* amorphous mixed oxide of indium, gallium and zinc in the atomic proportions 2:1:1, Ga atom (bonded to 4 O; 3.46 Å from the defect) at interstitial H (charge -1; as H on metal; nearest metals In at 1.8 Å, Ga at 1.9 Å, Ga at 2.7 Å, Ga at 3.2 Å and In at 3.2 Å): r²SCAN (remark: not checked against measurements; a learned potential made the glass; the structure isn't a minimum in HSE06; usually not the lowest form at this charge; includes a lasting rearrangement of the glass; without the cell's charged background, about 0.2 eV higher per unit of positive charge; with the core hole its sign may differ) ΔE$_B$(Ga 1s, initial state) with respect to the pristine-film Ga average -0.42 eV, defect-induced initial-state shift in the Ga 1s binding energy of the same atom 0.05 eV
* amorphous In-Ga-Zn oxide (In:Ga:Zn = 1:1:2), Ga atom (bonded to 4 O; 3.57 Å from the defect) at an O vacancy (charge 0; the missing O was bonded to 2 Ga and 1 Zn; nearest metals Ga at 1.5 Å, Ga at 1.7 Å, Zn at 2.0 Å, Zn at 3.5 Å and Ga at 3.6 Å): r²SCAN (remark: not checked against measurements; a learned potential made the glass; with the core hole its sign may differ) ΔE$_B$(Ga 1s, initial state) with respect to the pristine-film Ga average 0.15 eV, defect-induced initial-state shift in the Ga 1s binding energy of the same atom -0.05 eV
* amorphous mixed oxide of indium, gallium and zinc in the atomic proportions 2:3:1, Ga atom (bonded to 4 O; 3.37 Å from the defect) at an O vacancy with one H 3.9 Å away (charge -1; as H on metal; the missing O was bonded to 1 In, 2 Ga and 1 Zn; the metals nearest to the vacant site are Zn at 1.5 Å, Ga at 1.8 Å, Ga at 2.1 Å, Zn at 2.6 Å and In at 3.6 Å): r²SCAN (remark: not checked against measurements; a learned potential made the glass; metals trap two of the electrons, and in HSE06 such forms are almost never as stable as charge +1; without the cell's charged background, about 0.2 eV higher per unit of positive charge; with the core hole its sign may differ) ΔE$_B$(Ga 1s, initial state) with respect to the pristine-film Ga average -0.26 eV, defect-induced initial-state shift in the Ga 1s binding energy of the same atom 0.04 eV
* amorphous In-Ga oxide (In:Ga = 1:5), Ga atom (bonded to 4 O; 3.42 Å from the defect) at an O vacancy holding one H (charge +1; as H on metal; the missing O was bonded to 3 Ga; nearest metals Ga at 1.9 Å, Ga at 2.2 Å, Ga at 2.5 Å, Ga at 3.4 Å and Ga at 3.4 Å): r²SCAN (remark: not checked against measurements; a learned potential made the glass; includes a lasting rearrangement of the glass; without the cell's charged background, about 0.2 eV higher per unit of positive charge; with the core hole its sign may differ) ΔE$_B$(Ga 1s, initial state) with respect to the pristine-film Ga average 0.05 eV, defect-induced initial-state shift in the Ga 1s binding energy of the same atom 0.17 eV
* amorphous ternary oxide containing gallium and zinc in a mole ratio of 1 to 1, Ga atom (bonded to 4 O; 3.77 Å from the defect) at an O vacancy (charge +2; the missing O was bonded to 2 Ga and 2 Zn; nearest metals Ga at 1.8 Å, Ga at 2.0 Å, Zn at 2.1 Å, Zn at 2.6 Å and Zn at 3.4 Å): r²SCAN (remark: not checked against measurements; a learned potential made the glass; without the cell's charged background, about 0.2 eV higher per unit of positive charge; with the core hole its sign may differ) ΔE$_B$(Ga 1s, initial state) with respect to the pristine-film Ga average 0.24 eV, defect-induced initial-state shift in the Ga 1s binding energy of the same atom 0.32 eV
* amorphous ternary oxide containing gallium and zinc in a mole ratio of 5 to 1, Ga atom (bonded to 5 O; 4.00 Å from the defect) at an O vacancy (charge 0; the missing O was bonded to 3 Ga; nearest metals Ga at 1.5 Å, Ga at 1.6 Å, Ga at 2.1 Å, Ga at 3.6 Å and Ga at 3.7 Å): r²SCAN (remark: not checked against measurements; a learned potential made the glass; with the core hole its sign may differ) ΔE$_B$(Ga 1s, initial state) with respect to the pristine-film Ga average -0.16 eV, defect-induced initial-state shift in the Ga 1s binding energy of the same atom 0.23 eV
* amorphous-phase Ga$_2$O$_3$, Ga atom (bonded to 4 O; 3.56 Å from the defect) at an O vacancy (charge 0; the missing O was bonded to 4 Ga; nearest metals Ga at 2.0 Å, Ga at 2.1 Å, Ga at 2.3 Å, Ga at 2.3 Å and Ga at 3.1 Å): r²SCAN (remark: not checked against measurements; a learned potential made the glass; with the core hole its sign may differ) ΔE$_B$(Ga 1s, initial state) with respect to the pristine-film Ga average 0.51 eV, defect-induced initial-state shift in the Ga 1s binding energy of the same atom 0.08 eV
* amorphous Ga-Zn oxide (Ga:Zn = 1:5), Ga atom (bonded to 4 O; 3.63 Å from the defect) at an O vacancy (charge +2; the missing O was bonded to 2 Ga and 1 Zn; nearest metals Ga at 2.1 Å, Zn at 2.6 Å, Zn at 3.0 Å, Ga at 3.3 Å and Zn at 3.4 Å): r²SCAN (remark: not checked against measurements; a learned potential made the glass; without the cell's charged background, about 0.2 eV higher per unit of positive charge; with the core hole its sign may differ) ΔE$_B$(Ga 1s, initial state) with respect to the pristine-film Ga average 0.10 eV, defect-induced initial-state shift in the Ga 1s binding energy of the same atom 0.07 eV
* amorphous ternary oxide containing gallium and zinc in a mole ratio of 1 to 2, Ga atom (bonded to 4 O; to 5 O without the defect; 2.11 Å from the defect) at an O vacancy (charge +2; the missing O was bonded to 1 Ga and 3 Zn; nearest metals Ga at 2.1 Å, Zn at 2.4 Å, Zn at 2.4 Å, Zn at 2.6 Å and Zn at 3.3 Å): r²SCAN (remark: not checked against measurements; a learned potential made the glass; includes a lasting rearrangement of the glass; without the cell's charged background, about 0.2 eV higher per unit of positive charge; with the core hole its sign may differ) ΔE$_B$(Ga 1s, initial state) with respect to the pristine-film Ga average 0.35 eV, defect-induced initial-state shift in the Ga 1s binding energy of the same atom -0.09 eV
* amorphous Ga-Zn oxide (Ga:Zn = 2:1), Ga atom (bonded to 4 O; 3.54 Å from the defect) at an O vacancy holding one H (charge +1; as H on metal; the missing O was bonded to 2 Ga and 2 Zn; nearest metals Ga at 2.2 Å, Zn at 2.4 Å, Ga at 2.4 Å, Zn at 2.6 Å and Ga at 3.5 Å): r²SCAN (remark: not checked against measurements; a learned potential made the glass; without the cell's charged background, about 0.2 eV higher per unit of positive charge; with the core hole its sign may differ) ΔE$_B$(Ga 1s, initial state) with respect to the pristine-film Ga average 0.09 eV, defect-induced initial-state shift in the Ga 1s binding energy of the same atom 0.07 eV
* amorphous In-Ga-Zn oxide (In:Ga:Zn = 1:3:6), Ga atom (bonded to 4 O; 3.67 Å from the defect) at an O vacancy (charge 0; the missing O was bonded to 2 Ga and 2 Zn; nearest metals Ga at 1.5 Å, Zn at 1.6 Å, Zn at 2.3 Å, Ga at 2.7 Å and Ga at 3.5 Å): r²SCAN (remark: not checked against measurements; a learned potential made the glass; with the core hole its sign may differ) ΔE$_B$(Ga 1s, initial state) with respect to the pristine-film Ga average -0.09 eV, defect-induced initial-state shift in the Ga 1s binding energy of the same atom -0.12 eV
* amorphous In-Ga-Zn oxide (In:Ga:Zn = 1:4:1), Ga atom (with a share of the trapped electrons; neighbours O at 1.85, 1.87 and 1.96 Å; nearest metal Ga at 2.42 Å; 1.59 Å from the defect) at an O vacancy holding one H (charge -1; as H on metal; the missing O was bonded to 3 Ga; nearest metals Ga at 1.6 Å, Ga at 1.7 Å, Ga at 2.1 Å, Ga at 3.4 Å and Ga at 3.5 Å): r²SCAN (remark: not checked against measurements; a learned potential made the glass; metals trap two of the electrons, and in HSE06 such forms are almost never as stable as charge +1; without the cell's charged background, about 0.2 eV higher per unit of positive charge; with the core hole its sign may differ) ΔE$_B$(Ga 1s, initial state) with respect to the pristine-film Ga average -0.36 eV, defect-induced initial-state shift in the Ga 1s binding energy of the same atom -0.20 eV
* amorphous ternary oxide containing indium and gallium in a mole ratio of 1 to 1, Ga atom (bonded to 4 O; 3.45 Å from the defect) at interstitial H (charge +1; as a hydroxyl; nearest metals In at 2.7 Å, In at 2.7 Å, In at 2.8 Å, Ga at 3.0 Å and Ga at 3.4 Å): r²SCAN (remark: not checked against measurements; a learned potential made the glass; without the cell's charged background, about 0.2 eV higher per unit of positive charge; with the core hole its sign may differ) ΔE$_B$(Ga 1s, initial state) with respect to the pristine-film Ga average 0.01 eV, defect-induced initial-state shift in the Ga 1s binding energy of the same atom 0.01 eV
* amorphous In-Ga oxide (In:Ga = 1:2), Ga atom (neighbours O at 1.89, 1.96, 2.00 and 2.01 Å; H at 1.63 Å; nearest metal Ga at 2.96 Å; 1.63 Å from the defect) at interstitial H (charge -1; as H on metal; nearest metals Ga at 1.6 Å, Ga at 1.8 Å, Ga at 2.9 Å, Ga at 3.1 Å and In at 3.2 Å): r²SCAN (remark: not checked against measurements; a learned potential made the glass; usually not the lowest form at this charge; includes a lasting rearrangement of the glass; without the cell's charged background, about 0.2 eV higher per unit of positive charge; with the core hole its sign may differ) ΔE$_B$(Ga 1s, initial state) with respect to the pristine-film Ga average 0.07 eV, defect-induced initial-state shift in the Ga 1s binding energy of the same atom -0.20 eV
* non-crystalline InGaZnO$_4$ formed by cooling at 3 kelvin per picosecond, Ga atom (bonded to 4 O; 3.85 Å from the defect) at an O vacancy (charge +2; the missing O was bonded to 1 In and 1 Ga; nearest metals In at 2.3 Å, Zn at 2.9 Å, Ga at 3.1 Å, In at 3.2 Å and In at 3.3 Å): r²SCAN (remark: not checked against measurements; a learned potential made the glass; includes a lasting rearrangement of the glass; without the cell's charged background, about 0.2 eV higher per unit of positive charge; with the core hole its sign may differ) ΔE$_B$(Ga 1s, initial state) with respect to the pristine-film Ga average 0.38 eV, defect-induced initial-state shift in the Ga 1s binding energy of the same atom 0.11 eV
* amorphous ternary oxide containing indium and gallium in a mole ratio of 2 to 1, Ga atom (with a share of the trapped electrons; neighbours O at 1.90, 1.90 and 1.91 Å; nearest metal In at 2.76 Å; 1.7 Å from the defect) at an O vacancy holding one H (charge -1; as H on metal; the missing O was bonded to 1 In and 2 Ga; nearest metals Ga at 1.7 Å, Ga at 1.9 Å, In at 1.9 Å, In at 3.2 Å and In at 3.3 Å): r²SCAN (remark: not checked against measurements; a learned potential made the glass; it may ionize in a larger cell; metals trap two of the electrons, and in HSE06 such forms are almost never as stable as charge +1; without the cell's charged background, about 0.2 eV higher per unit of positive charge; with the core hole its sign may differ) ΔE$_B$(Ga 1s, initial state) with respect to the pristine-film Ga average 0.04 eV, defect-induced initial-state shift in the Ga 1s binding energy of the same atom 0.37 eV
* amorphous mixed oxide of indium, gallium and zinc in the atomic proportions 4:1:1, Ga atom (neighbours O at 1.80, 1.85 and 1.89 Å; H at 1.64 Å; nearest metal In at 3.36 Å; 1.64 Å from the defect) at interstitial H (charge -1; as H on metal; nearest metals Ga at 1.6 Å, In at 2.0 Å, In at 3.1 Å, In at 3.3 Å and In at 3.4 Å): r²SCAN (remark: not checked against measurements; a learned potential made the glass; usually not the lowest form at this charge; includes a lasting rearrangement of the glass; without the cell's charged background, about 0.2 eV higher per unit of positive charge; with the core hole its sign may differ) ΔE$_B$(Ga 1s, initial state) with respect to the pristine-film Ga average 0.23 eV, defect-induced initial-state shift in the Ga 1s binding energy of the same atom 0.18 eV
* amorphous mixed oxide of indium, gallium and zinc in the atomic proportions 5:1:3, Ga atom (with a share of the trapped electrons; neighbours O at 1.84, 1.92 and 1.98 Å; nearest metal In at 2.86 Å; 1.84 Å from the defect) at an O vacancy holding one H (charge -1; as H on metal; the missing O was bonded to 2 In, 1 Ga and 1 Zn; nearest metals Ga at 1.8 Å, In at 2.1 Å, In at 2.2 Å, Zn at 2.2 Å and In at 3.5 Å): r²SCAN (remark: not checked against measurements; a learned potential made the glass; it may ionize in a larger cell; metals trap two of the electrons, and in HSE06 such forms are almost never as stable as charge +1; without the cell's charged background, about 0.2 eV higher per unit of positive charge; with the core hole its sign may differ) ΔE$_B$(Ga 1s, initial state) with respect to the pristine-film Ga average 0.25 eV, defect-induced initial-state shift in the Ga 1s binding energy of the same atom 0.06 eV
* amorphous mixed oxide of indium, gallium and zinc in the atomic proportions 2:1:2, Ga atom (neighbours O at 1.84, 1.85, 1.86 and 1.98 Å; nearest metal In at 2.99 Å; 2.72 Å from the defect) at interstitial H (charge +1; as a hydroxyl; nearest metals In at 2.6 Å, In at 2.7 Å, Ga at 2.7 Å, In at 2.8 Å and In at 3.0 Å): r²SCAN (remark: not checked against measurements; a learned potential made the glass; without the cell's charged background, about 0.2 eV higher per unit of positive charge; with the core hole its sign may differ) ΔE$_B$(Ga 1s, initial state) with respect to the pristine-film Ga average 0.32 eV, defect-induced initial-state shift in the Ga 1s binding energy of the same atom 0.37 eV
* amorphous mixed oxide of indium, gallium and zinc in the atomic proportions 3:2:1, Ga atom (bonded to 4 O; 3.27 Å from the defect) at interstitial H (charge -1; as H on metal; nearest metals In at 1.8 Å, In at 1.9 Å, Zn at 3.0 Å, In at 3.2 Å and Ga at 3.2 Å): r²SCAN (remark: not checked against measurements; a learned potential made the glass; usually not the lowest form at this charge; includes a lasting rearrangement of the glass; without the cell's charged background, about 0.2 eV higher per unit of positive charge; with the core hole its sign may differ) ΔE$_B$(Ga 1s, initial state) with respect to the pristine-film Ga average -0.09 eV, defect-induced initial-state shift in the Ga 1s binding energy of the same atom -0.08 eV
* amorphous mixed oxide of indium, gallium and zinc in the atomic proportions 1:2:1, Ga atom (bonded to 4 O; 3.21 Å from the defect) at interstitial H (charge -1; as H on metal; nearest metals Ga at 1.5 Å, Zn at 2.3 Å, Ga at 3.1 Å, Ga at 3.2 Å and Ga at 3.2 Å): r²SCAN (remark: not checked against measurements; a learned potential made the glass; usually not the lowest form at this charge; without the cell's charged background, about 0.2 eV higher per unit of positive charge; with the core hole its sign may differ) ΔE$_B$(Ga 1s, initial state) with respect to the pristine-film Ga average -0.05 eV, defect-induced initial-state shift in the Ga 1s binding energy of the same atom 0.49 eV
* amorphous In-Ga-Zn oxide (In:Ga:Zn = 3:1:1), Ga atom (bonded to 4 O; 3.55 Å from the defect) at interstitial H (charge -1; as a hydroxyl; nearest metals In at 2.7 Å, In at 2.7 Å, In at 2.7 Å, In at 2.8 Å and Ga at 3.1 Å): r²SCAN (remark: not checked against measurements; a learned potential made the glass; metals trap two of the electrons, and in HSE06 such forms are almost never as stable as charge +1; includes a lasting rearrangement of the glass; without the cell's charged background, about 0.2 eV higher per unit of positive charge; with the core hole its sign may differ) ΔE$_B$(Ga 1s, initial state) with respect to the pristine-film Ga average -0.07 eV, defect-induced initial-state shift in the Ga 1s binding energy of the same atom -0.09 eV
* amorphous mixed oxide of indium, gallium and zinc in the atomic proportions 1:3:2, Ga atom (bonded to 4 O; to 5 O without the defect; 3.29 Å from the defect) at an O vacancy (charge 0; the missing O was bonded to 2 In, 1 Ga and 1 Zn; nearest metals In at 1.8 Å, Zn at 1.9 Å, In at 2.3 Å, Zn at 3.2 Å and Ga at 3.2 Å): r²SCAN (remark: not checked against measurements; a learned potential made the glass; includes a lasting rearrangement of the glass; with the core hole its sign may differ) ΔE$_B$(Ga 1s, initial state) with respect to the pristine-film Ga average 0.03 eV, defect-induced initial-state shift in the Ga 1s binding energy of the same atom 0.10 eV